Calculated properties

Compound & Case & Method & Remark & ¹¹⁵In C_Q [MHz] & Asymmetry η_Q of the quadrupole coupling tensor \\
\hline
low-density a-InGaZnO₄ model with ρ = 5.24 g·cm⁻³ & In atom (bonded to 5 O at 2.08 to 2.21 Å), defect-free, quenched sample 4 & r2SCAN & such values missed their lab check, which had only other elements; a learned potential made the glass & 290 & 0.54 \\